* ordered Hf0.5Zr0.5GeO4 (I-4m2, #119), -0.8% biaxial strain in the (100) plane: PBEsol energy relative to the unstrained cell 2.289 meV/atom, mean in-plane stress, positive in tension -3.988 GPa
* intermetallic Li5Pt (P4/mmm, #123): HSEsol volume 16 Å³/atom
* Ag2HgGeTe4 (I-4, #82), +0.75% biaxial strain in the (001) plane: SG4 volume 31 Å³/atom
* barium bismuth aluminum oxide BaBi2Al2O7 (R32, #155), +1.5% biaxial strain in the (0001) plane, other dimensions held: PBEsol energy relative to the unstrained cell 3.713 meV/atom, mean in-plane stress, positive in tension 2.196 GPa
* nickel tin antimonide Ni2SnSb (P-6m2, #187): LDA density of states within about 0.2 eV of the Fermi level 0.502 states/eV per atom, mean Fermi velocity 6.454 10⁵ m/s
* Mg3CdSe2Te2 (R3m): r2SCAN volume 30 Å³/atom
* Sn2MoS2Se4 (P-3m1, #164): LDA density of states within about 0.2 eV of the Fermi level 0.557 states/eV per atom, spin polarisation near the Fermi level -7.06 %, largest spin moment on one atom 0.288 μB
* Y2MnV3Al4C2 (Fmmm, #69): PBEsol+DMFT (remark: not the ground state) largest lasting moment of a d shell in the paramagnet 1.844 μB, largest instantaneous moment of a d shell 2.520 μB
* KAg2YCl6 (R-3): r2SCAN volume 30 Å³/atom
* intermetallic YScZnNi (F-43m, #216): PBEsol volume 18 Å³/atom
* ordered AlTeCl0.5Br0.5 (Cm, #8): BLYP+D3 volume 33 Å³/atom
* intermetallic Nb3W5 (C2, #5): HSE06 (remark: doubtful: it includes the strain energy of another functional's geometry) energy of formation -0.1 eV/atom
* HfV2Ga4 (I4/mmm): r2SCAN (remark: without LO-TO splitting) top optical phonon 308 cm-1
* barium chromium fluoride BaCrF6 (R-3m, #166), +1% biaxial strain in the (0001) plane: MVS density of states within about 0.2 eV of the Fermi level 0.851 states/eV per atom, spin polarisation near the Fermi level 100 %, largest spin moment on one atom 2.058 μB
* ordered AlAs0.8Sb0.2 (I-4m2, #119): PBEsol bulk modulus 68 GPa
* intermetallic Hf3Zn2Sn (P4/mmm, #123): r2SCAN volume 19 Å³/atom